Ag3PSe4 [No. 31], -3% isotropic strain within the (001) plane by r²SCAN -> hole effective mass (harmonic mean over directions) 0.932 mₑ, E(ε) − E(0) 10.68 meV atom⁻¹, mean in-plane stress σ_∥ (positive = tensile) -2.247 GPa
In3AlP3As [No. 156], -0.75% isotropic strain within the (0001) plane by r²SCAN -> hole effective mass (harmonic mean over directions) 0.223 mₑ, E(ε) − E(0) 1.374 meV atom⁻¹, mean in-plane stress σ_∥ (positive = tensile) -1.158 GPa
CH8N4O4Te [No. 2], -2% isotropic strain within the (100) plane by rVV10 -> hole effective mass (harmonic mean over directions) 2.818 mₑ, E(ε) − E(0) 0.251 meV atom⁻¹, mean in-plane stress σ_∥ (positive = tensile) -0.230 GPa
hydrogen chloride [No. 62] by TASK -> hole effective mass (harmonic mean over directions) 2.567 mₑ
thallium hexachlorostannate [No. 225], -1.5% isotropic strain within the (001) plane by GGA-PBEsol (remark: doubtful) -> hole effective mass (harmonic mean over directions) 1.328 mₑ
silica [No. 180], -1.6% uniaxial deformation along [0001] by optB88-vdW (remark: doubtful) -> hole effective mass (harmonic mean over directions) 2.939 mₑ
KSbN2 [No. 227] by GGA-PBEsol (remark: doubtful) -> hole effective mass (harmonic mean over directions) 1.596 mₑ
WMo2S6, two-dimensional structure, under an in-plane biaxial strain of +1.5% by rev-vdW-DF2 -> hole effective mass (harmonic mean over directions) 2.563 mₑ
Na2HCl [No. 123] by r²SCAN -> hole effective mass (harmonic mean over directions) 1.402 mₑ, modulus of rigidity (Hill average) 17.76 GPa, VRH Young's modulus 43.30 GPa, elastic stiffness constant C11 49.68 GPa, elastic stiffness constant C12 17.85 GPa
C30H36Br2N2O4 [No. 2] by rVV10 (remark: doubtful) -> hole effective mass (harmonic mean over directions) 3.427 mₑ
Ag2CdZn3Ga2S8 [No. 1], -1.5% uniaxial deformation along [010] by GGA-PBEsol -> hole effective mass (harmonic mean over directions) 0.434 mₑ, E(ε) − E(0) 1.102 meV atom⁻¹, uniaxial normal stress (compression negative) -1.030 GPa
C22H24S2 [No. 2], external pressure of 3 GPa by SCC-DFTB+LJ (tight binding) (remark: doubtful) -> hole effective mass (harmonic mean over directions) 7.829 mₑ
CsNa4Cl5 [Immm] by r²SCAN (remark: doubtful) -> hole effective mass (harmonic mean over directions) 1.073 mₑ
AuAl2S3I [No. 8] by mBJ -> hole effective mass (harmonic mean over directions) 2.468 mₑ
Hg2Mg4SeTe5 [No. 156] by BEEF-vdW (remark: doubtful: the gap is so narrow that the bands may be inverted) -> hole effective mass (harmonic mean over directions) 0.106 mₑ
Al6GaP4As3 [No. 160] by r²SCAN -> hole effective mass (harmonic mean over directions) 0.318 mₑ
CH4N2O [No. 18], external pressure of 0.5 GPa by vdW-DF3-opt2 -> hole effective mass (harmonic mean over directions) 3.491 mₑ
Be3N2 [P63/mmc], -1.5% biaxial strain in the (0001) plane by GGA-PBEsol -> hole effective mass (harmonic mean over directions) 0.789 mₑ, E(ε) − E(0) 6.289 meV atom⁻¹, mean in-plane stress σ_∥ (positive = tensile) -9.350 GPa
LuHOSe [P21/m] by EV93 (remark: doubtful) -> hole effective mass (harmonic mean over directions) 0.822 mₑ
Ga2InP2As [No. 25] by r²SCAN -> hole effective mass (harmonic mean over directions) 0.181 mₑ
lithium disulfide [No. 194], +4.5% isotropic strain within the (0001) plane by vdW-DF3-opt1 (remark: doubtful) -> hole effective mass (harmonic mean over directions) 0.881 mₑ
B5P2AsSb2 [No. 1], P1-ordered, unlike-pair fraction 56% by GGA-PBEsol -> hole effective mass (harmonic mean over directions) 0.276 mₑ, modulus of rigidity (Hill average) 119.1 GPa, VRH Young's modulus 275.9 GPa, highest Γ-point phonon frequency of the simulation cell 770.7 1/cm, ΔE relative to the C2 configuration 7.100 meV atom⁻¹, Voigt-Reuss-Hill Poisson ratio ν_VRH 0.158
C12H10Cl2HgN2O4 [No. 2] by HSE06+D3(BJ) (remark: doubtful) -> hole effective mass (harmonic mean over directions) 2.030 mₑ
As2O3 [R3m], -3% uniaxial strain along [1-100] by rVV10 (remark: doubtful: it relaxed to a cell whose proportions differ from the given one's by over 8%) -> hole effective mass (harmonic mean over directions) 1.083 mₑ, E(ε) − E(0) 5.622 meV atom⁻¹, uniaxial normal stress (compression negative) -3.279 GPa
Sb4N6Se [Pnnm] by TASK -> hole effective mass (harmonic mean over directions) 2.264 mₑ
NiAs-type BaO [P63/mmc], -3% biaxial strain in the (10-10) plane, other dimensions held by r²SCAN (remark: doubtful: two programs disagree under PBEsol) -> hole effective mass (harmonic mean over directions) 0.919 mₑ
M'-lutetium tantalate [No. 13], -2% isotropic strain within the (100) plane by GGA-PBEsol -> hole effective mass (harmonic mean over directions) 1.779 mₑ, E(ε) − E(0) 9.027 meV atom⁻¹, mean in-plane stress σ_∥ (positive = tensile) -5.928 GPa
Si3CSe8 [No. 5] by WC -> hole effective mass (harmonic mean over directions) 1.105 mₑ
Ag3POS3 [No. 8] by r²SCAN -> hole effective mass (harmonic mean over directions) 0.702 mₑ
C5H6N2O5 [P-1], +1.2% biaxial strain in the (001) plane by r2SCAN+D3(BJ) -> hole effective mass (harmonic mean over directions) 2.193 mₑ, E(ε) − E(0) 0.217 meV atom⁻¹, mean in-plane stress σ_∥ (positive = tensile) 0.350 GPa
cubic potassium tantalate, +1% isotropic strain within the (110) plane by GGA-PBEsol (remark: doubtful) -> hole effective mass (harmonic mean over directions) 1.468 mₑ
Ge3Si3N8 [No. 5], lattice fixed to that of Sn3Si3N8 by HSE (remark: doubtful) -> hole effective mass (harmonic mean over directions) 1.412 mₑ